At the r2SCAN-D4//ωB97X-D3(BJ) level, gaseous CrBr3⁺ (triplet, cation of: chromium tribromide) (remark: the singlet is spin-contaminated, so the true gap is probably about twice this; a ground state's spin is unsure) shows a relative electronic energy of the singlet (triplet = 0) of 0.43 eV. At the harmonic transition-state theory on RPBE//rev-vdW-DF2 level, NH2N* → NH2* + N* on Ru(10-15) shows a log10(kf/s⁻¹) at 200 °C of 11.1, a log10(kf/s⁻¹) at 300 °C of 11.4, a log10(kf/s⁻¹) at 400 °C of 11.7 and a lg(k_rev/s⁻¹) at 300 °C, site-normalised, unit coverages of -9.0. At the LAK + Boltzmann transport with a constant mean free path level, hexagonal NiMg2 [No. 180] (relaxed using the r2SCAN functional) (remark: the same calculation in r2SCAN missed its lab check; the mean Hall coefficient's sign depends on the scattering that is assumed) shows an ordinary Hall coefficient for B ∥ a and ωcτ ≪ 1 at 295 K (RH < 0 for electrons) of -0.600 ×10⁻¹⁰ m³/C, a weak-field ordinary Hall constant at 295 K for a c-axis field (positive if hole-like) of -3.39 ×10⁻¹⁰ m³/C and an ordinary Hall coefficient R0 in the weak-field limit at 295 K, averaged over directions (negative for electron-like carriers) of -1.53 ×10⁻¹⁰ m³/C. According to r²SCAN, a Ga atom (bonded to 4 O; 2.74 Å from the defect) at an O vacancy holding two H (charge +2; as one H on metal and a hydroxyl; the missing O was bonded to 2 In, 1 Ga and 1 Zn; nearest metals Ga at 1.9 Å, Zn at 2.1 Å, In at 2.3 Å, In at 2.5 Å and Zn at 3.3 Å) in a-InGaZnO4 obtained at a quenching rate of 3 K ps⁻¹ (remark: such values missed their lab check; a learned potential made the glass) has a ⁷¹Ga QCC (C_Q) of 14.8 MHz and an asymmetry parameter η of the electric field gradient tensor of 0.86. At the RPBE-D3//r2SCAN+rVV10 level, acetic acid adsorbed on a free monolayer of WS2 (undissociated, 0.72 molecules/nm²) (remark: not checked against measurements) shows an adsorption energy (negative if bound) of -0.31 eV. At the scalar-relativistic Hartree-Fock level, a pair of neutral Be and Sn atoms in vacuum (lowest electronic state found, relative to the separated-atom limit) (remark: not checked against measurements) shows an interatomic potential at 0.9 Å of 66.75 eV, an interatomic potential at 1 Å of 44.50 eV, an interatomic potential at 1.1 Å of 30.62 eV, an interatomic potential at 1.2 Å of 21.52 eV, an interatomic potential at 1.3 Å of 15.30 eV and an interatomic potential at 1.4 Å of 10.91 eV. At the rev-vdW-DF2 level, SiH3SiHSiH3(ads) on CoSi2(111) with Si termination (remark: this method missed its lab check; a bond is so stretched that an adsorbate may be little more than its pieces; some starts fell apart, so it may be short-lived) shows a ΔE_form (ref. SiH4(g) and H2(g)) of -1.52 eV. At the r2SCAN+rVV10//rev-vdW-DF2 level, CO adlayer on the Pt(111) surface (1.29 nm² surface supercell) shows an average adsorption energy per adsorbate at a coverage of 13.2 nm⁻² (negative if bound) of -1.50 eV and an average adsorption energy per adsorbate at a coverage of 14.8 nm⁻² (negative if bound) of -1.35 eV. According to GGA-PBEsol, monoclinic (P21/c) HfO2 with Mg on 3.12% of the cation sites and compensating vacancies on 1.56% of the O sites (clamped to the polar phase's (001) plane at +1% biaxial strain, in its own lowest orientation, one quasi-random Hf31MgO63 cell) (remark: not checked against measurements) has a shortest lattice parameter of the pseudocubic cell of 5.066 Å, a pseudocubic lattice parameter bpc, with apc ≤ bpc ≤ cpc of 5.225 Å and a longest cell edge in the pseudocubic setting of 5.273 Å. According to LAK + Landauer transport, the C54 TiSi2 (011) twin boundary with P substituting for Si (solute loading 0.88 atoms nm⁻², a the shortest axis, c the longest) (remark: the same calculation in r2SCAN missed its lab check on pure metals' clean boundaries; the solute hardly binds there; the solute's site lies off the boundary plane; may not be converged) has a ΔγGB (specific resistance change from the clean GB) of 0.023 fΩ m², an area-normalized resistance of 0.837 fΩ m², an average electron reflection coefficient of 34.0 % and a Landauer conductance per unit cross-sectional area of 0.4062 ×10¹⁵ S/m². According to r2SCAN+rVV10, Sb_4 cluster on monolayer MoS2 (energetically best mounded or standing shape) has a shortest intracluster Sb–Sb distance of 2.82 Å, a d_min(S_surf) of 3.77 Å, a Q_Bader of the cluster of 0.12 e, a Σm_Hirshfeld over the cluster atoms (spin only) of 0.0 Bohr magnetons and an adhesion energy from a single-point free-cluster reference at the supported geometry (positive if bound) of 0.60 eV. At the HSE level, an O atom (bonded to 1 H at 0.98 Å and 2 Si at 1.77 to 1.78 Å; bonded to the added H; 5.8 Å into the amorphous SiO2 from the interface) at interstitial H (charge +1; 5.7 Å into the amorphous SiO2 from the interface) in a stack of amorphous HfO2 on an amorphous SiO2 substrate (remark: one small model of the interface) shows a ground-state intrinsic atomic orbital (IAO) charge on the oxygen atom of -0.76 e. At the r2SCAN+rVV10 level, the band of the Si-O stretch of O bonded to In and Si (one mode per cell) at the reacting site after the step O-H* + InMe3 → O-InMe2* + CH4 on SiO2(101) (α-cristobalite, 4.9 single silanols/nm²) (1.6 nm² supercell) (remark: the product may have lower forms) shows a d_avg of the bonds involved in the stretching mode of 1.593 Å, a Cartesian spring constant between the bonded atoms along the internuclear axis of 30.6 eV/Å² and a relative weight of the specified vibration in the band of 74 %. At the rev-vdW-DF2//r2SCAN+rVV10 level, pyridine adsorbed on Si(100)-(2×1):H with one H per dimer atom (1.18 nm² surface unit cell) (remark: not checked against measurements) shows an energy of molecular adsorption, with negative values meaning bound of -0.28 eV. At the HSE06 (partly with r2SCAN force constants) + T-matrix and Boltzmann transport level, a Te_C center in carbon (C) [No. 227] (-1 charge state, 1 unpaired spin, Te displaced from the lattice site on relaxation, without phonon-carrier scattering) (remark: the same calculation in r2SCAN missed its lab check on dopants that give free carriers; leaves out scattering by the defect's spin or reorientation; from a small supercell, whose images affect the defect strongly) shows a κL at 300 K with 1 × 10¹⁷ defects/cm³ of 2560 W/(m K), a lattice thermal conductivity at 300 K for a defect concentration of 1 × 10¹⁸ cm⁻³ of 2240 W/(m K), a lattice thermal conductivity (LTC) with 1 × 10^19 defects/cm^3 at T = 300 K of 1240 W/(m K) and a 300 K lattice thermal conductivity at a defect density of 1E20 cm-3 of 354 W/(m K). According to GGA-PBEsol, the A step (close-packed, with a square microfacet) on the N-ended (111) surface of TiN [Fm-3m] (unreconstructed, one layer high, from the vicinal (335) surface with terraces 9.5 Å wide, second lowest-energy edge termination in PBEsol at midway chemical potentials, whose least coordinated atom is Ti with 3 neighbours, with 1.3 fewer N atoms per period than the crystal and its terraces would have) (remark: such dipoles came out smaller than the few measured ones) has a step dipole moment per repeat unit (positive when it reduces the work function) of 1.999 D. According to TASK on r2SCAN geometries, Cl-doped β-Ga2O3 (C2/m, 2.78% of O sites substituted, 1.6×10²¹ cm⁻³) (neutral impurity under periodic boundary conditions, site surrounded by 3 Ga (1 being tetrahedral), site-symmetry group m (Cs), cell held at the undoped r2SCAN lattice, without spin-orbit coupling) (remark: not checked against measurements) has a Fermi level position above the CBM of 1.275 eV. At the B2GP-PLYP-D3(BJ)//ωB97X-D3(BJ) level, H atom elimination from MgH2 upon gas-phase electron capture to leave the MgH⁻ anion (remark: not checked against measurements) shows a reaction threshold energy from thermochemistry at 0 K of 2.16 eV. According to RPBE//r2SCAN+rVV10, the etch step (*N)2GeF2 + HCl(g) → (*N)GeClF2 + *NH (HCl breaking the Ge-N back bond; once the site has reacted with 1 HF; Ge in place of the reacting Si atom; the site also has a dative bond to *NH2) on β-Si3N4(0001) with a mixed termination of 6.0 NH2 nm⁻² and 6.0 NH nm⁻² (1.50 nm² supercell) (remark: not checked against measurements; a lower adsorbed state, with the proton already passed, may exist; a proton is already shared or passed in the adsorbed state) has a binding energy of the reactant to the surface (negative if bound) of -0.02 eV. According to transition-state theory on CCSD(T)//PBE0-D3(BJ), the gas-phase reaction Cu(dmap) + H2O → Cu(OH) + Hdmap (dmap: 1-dimethylamino-2-propoxo) (remark: not checked against measurements; the saddle lies below the separated products; a large T1 diagnostic; the reactants first form a complex; the barrier from the reactants' complex may be much higher) has a log10(k′/s⁻¹), with k′ the pseudo-first-order rate constant at 100 Pa co-reactant and 200 °C of -0.1, a log10(k′/s⁻¹), with k′ the pseudo-first-order rate constant at 100 Pa co-reactant and 300 °C of 1.3 and a log10(k′/s⁻¹), with k′ the pseudo-first-order rate constant at 100 Pa co-reactant and 400 °C of 2.2. According to RPBE, the Σ13 (510)[001] symmetric tilt grain boundary in bcc Mo (remark: the same calculation in r2SCAN missed its lab check) has a GBE (grain boundary energy) of 1.745 J/m2. At the ωB97M-V//ωB97X-D3(BJ) level, gaseous MoCp(NH2)⁻ (doublet, anion of: amido(cyclopentadienyl)molybdenum) shows a ΔE_elec (quartet − doublet) of 0.38 eV. At the r2SCAN on r2SCAN+rVV10 geometries level, a T-phase (P42/nmc) ZrO2 (112) film with 8 layers of metal ions and vacuum on both sides (3 O removed from each face of the 37 Å² slab cell with 2 F added for each one, indexed using cell edges of 3.6, 3.6 and 5.2 Å) (remark: not checked against measurements) shows a parent bulk phase energy with the monoclinic (P21/c) bulk set to zero of 79.8 meV per cation. According to ωB97M-V//ωB97X-D3(BJ), the gas-phase dissociative electron attachment e⁻ + ZnHI → ZnI⁻ + H (remark: not checked against measurements) has a reaction threshold energy from thermochemistry at 0 K of 0.95 eV.